## gas-phase reaction Si(NMe2)3(NEtMe) → Si(NMe2)3 + NEtMe
a collision-limit estimate on CCSD(T)//PBE0-D3(BJ) results
remark: not checked against measurements
log10(k∞,max/s⁻¹) at 200 °C: -24.5
log10(k∞,max/s⁻¹) at 300 °C: -16.5
log10(k∞,max/s⁻¹) at 400 °C: -10.9